Calculated properties

Q: What does PBEsol on HSE06 geometries give for the complex formed by a Cl atom occupying an O lattice site and a C atom occupying an Al lattice site in sapphire (alumina) (charge +1, spin 1/2, about C1 symmetry, nucleus: Al with 6 O at 1.81 to 2.04 Å, 3.03 Å from the atom with the most spin)?
A: The ²⁷Al CQ is 3.58 MHz and the Voronoi atomic spin population ρ is 0.009 electrons.

Q: What does r2SCAN on HSE06 geometries give for Si on Al's site next to interstitial N in wurtzite AlN (P63mc) (charge +1, spin 1/2, about Cs symmetry, nucleus: Al with 5 N at 1.85 to 2.20 Å, 2.2 Å from the atom with the most spin, mean of 2 alike)?
A: The ²⁷Al CQ is 11.9 MHz and the Voronoi atomic spin population ρ is 0.017 electrons.